Simulation summary

MnFe2Ge3 [Cmmm] by HSE06 hybrid DFT (remark: doubtful) → atomic volume 16 A^3/atom
Pt2Se5Te3V2 [P3m1, #156] by rVV10 → atomic volume 24 A^3/atom
Au2Ti [I4/mmm, #139], [100]–[001] shear strain: +1.2% by DFT (PBEsol) → density of states within about 0.2 eV of the Fermi energy 0.618 states/eV per atom, mean Fermi velocity ⟨vF⟩ 2.034 10⁵ m/s, spin polarization near EF 30.43 %, highest spin magnetic moment among all atomic sites 0.226 Bohr magnetons, E(ε) − E(0) 0.595 meV atom⁻¹, shearing stress (τ) 0.968 GPa
CGeSiSn [Pmm2, #25] by optB88-vdW (remark: doubtful: it includes the strain energy of another functional's geometry) → ΔHf 0.5 eV atom⁻¹
CoIr5Ta2 [Amm2, #38] by DFT-LDA (remark: doubtful: it includes the strain energy of another functional's geometry) → ΔHf -0.6 eV atom⁻¹
Hg3PbTe4 [P-43m, #215] by EV93 (remark: doubtful: the gap is so narrow that the bands may be inverted) → average electron effective mass 0.24 m₀
B4LaNb [P6/mmm, #191] by TM → atomic volume 11 A^3/atom
CdPb6Se8Sn [P2/m, #10] by HSE06 hybrid DFT → calculated band-gap energy 0.5 eV